[HSE06] PdInSb4 [P4/mmm, #123], in the unit cell of PdAgSb4: near-Fermi-level density of states (DOS, window half-width ≈ 0.2 eV) = 0.434 states/eV per atom
[MGGAC] Bi2Se3 [R-3m, #166] (remark: doubtful: the average over energy may be far from the value at the Fermi level itself, and can even change the other way): near-Fermi-level density of states (DOS, window half-width ≈ 0.2 eV) = 0.169 states/eV per atom
[PBEsol] LuRu2GeC [Cmcm]: near-Fermi-level density of states (DOS, window half-width ≈ 0.2 eV) = 0.500 states/eV per atom
[PBEsol] TiPd2Co [P4/mmm], on the lattice of HfPd2Co: near-Fermi-level density of states (DOS, window half-width ≈ 0.2 eV) = 0.730 states/eV per atom, mean Fermi speed = 2.245 10⁵ m/s, DOS spin polarization near EF = -85.30 %, largest local magnetic moment (spin contribution) = 1.079 μB, E_MCA (positive: easy axis, negative: easy plane) = -0.013 meV/atom, E_MCA/V (easy axis positive) = -0.146 MJ/m³
[PBEsol] SrCu4Ge3 [P4/mmm, #123], in the unit cell of SrAg4Ge3: near-Fermi-level density of states (DOS, window half-width ≈ 0.2 eV) = 0.462 states/eV per atom
[HSE06] Ti3Mo5 [Im-3m, #229], in the unit cell of V3Mo5: near-Fermi-level density of states (DOS, window half-width ≈ 0.2 eV) = 0.985 states/eV per atom
[MS2] AlGaB4 [Immm, #71]: near-Fermi-level density of states (DOS, window half-width ≈ 0.2 eV) = 0.134 states/eV per atom
[PBEsol+SOC] SnGe [Amm2, #38], uniaxial strain ∥ [100]: -0.5%: near-Fermi-level density of states (DOS, window half-width ≈ 0.2 eV) = 0.394 states/eV per atom